Computed values

Calculations on CuAuRb$_{2}$Se$_{2}$ (C2/m) (-2% uniaxial strain along [001]) with GGA-PBEsol (remark: without LO-TO splitting) yield a highest phonon wavenumber at q = 0 (without LO–TO splitting) of 319 cm⁻¹.

Calculations on InY$_{2}$SbO$_{7}$ (Ama2) (on the lattice of Y2InBiO7) with GGA-PBEsol (remark: without LO-TO splitting) yield a highest phonon wavenumber at q = 0 (without LO–TO splitting) of 731 cm⁻¹.

Calculations on Al$_{2}$TlMn (I4/mmm) with r2SCAN meta-GGA (remark: not the ground state; without LO-TO splitting) yield a highest phonon wavenumber at q = 0 (without LO–TO splitting) of 240 cm⁻¹.

With PET-OMat-S (machine-learned potential), we obtain for InTlThF$_{6}$ (P$\bar{6}$) (+1.5% biaxial strain in the (0001) plane) (remark: without LO-TO splitting) a highest phonon wavenumber at q = 0 (without LO–TO splitting) of 417 cm⁻¹.